DFT results

Mg$_{5}$S$_{5}$SeSn (space group Pm) by PET-OMat-S (machine-learned potential) → Hill shear modulus 40.70 GPa, modulus of elasticity (Hill average) 101.3 GPa, Hill-averaged Poisson ratio 0.244, polycrystalline longitudinal sound velocity 5.967 km/s, transverse elastic wave velocity in the polycrystal 3.471 km/s, θ$_{D}$ from elastic constants 424.9 K
rock salt chromium monocarbide, ε$_{biax}$ = -1% in the (001) plane by PBEsol (remark: doubtful) → spin polarisation in the vicinity of the Fermi level 33.58 %, largest local spin magnetic moment μ$_{spin}$ 0.600 Bohr magnetons